* Ga1 In1 Pt4 Y2 (space group P-3m1, no. 164), (10-10)-oriented surface, 7.7 Å film: LDA (remark: doubtful) average DOS within approximately ±0.2 eV of the Fermi level 0.469 states/eV per atom
* C4 Nb1 Ta2 Ti1 (space group P4mm, no. 99), (110)-oriented surface, 4.4 Å film: HSEsol average DOS within approximately ±0.2 eV of the Fermi level 0.244 states/eV per atom
* Co1 Cu2 Ru1 (space group P4/mmm, no. 123), (110)-oriented surface, 3.5 Å film: r²SCAN average DOS within approximately ±0.2 eV of the Fermi level 0.538 states/eV per atom, spin polarization near the Fermi level -37.07 %, largest local spin magnetic moment μ_spin 2.087 Bohr magnetons
* IrCo2Al (space group P4/mmm), (110) surface, 9.2 Å film: MS-PBEl average DOS within approximately ±0.2 eV of the Fermi level 0.711 states/eV per atom, spin polarization near the Fermi level -13.41 %, largest local spin magnetic moment μ_spin 1.747 Bohr magnetons
* Co1 Fe1 Si1, thin (010)-oriented layer, about 7 Å thick, with Zr for the outermost Co: GGA-PBEsol average DOS within approximately ±0.2 eV of the Fermi level 0.941 states/eV per atom, spin polarization near the Fermi level -24.85 %, largest local spin magnetic moment μ_spin 1.842 Bohr magnetons
* NbCuTe2 (space group P21/m), (001) surface, 13.8 Å film: MS-B86bl average DOS within approximately ±0.2 eV of the Fermi level 0.290 states/eV per atom
* Nb1 Si1 Y1 (space group P4/nmm, no. 129), (100)-oriented surface, 9.9 Å film: HSE average DOS within approximately ±0.2 eV of the Fermi level 0.719 states/eV per atom
* Mo1 Pd1 V2 (space group P4/mmm, no. 123), (110)-oriented surface, 8.7 Å film: vdW-DF3-opt2 average DOS within approximately ±0.2 eV of the Fermi level 0.986 states/eV per atom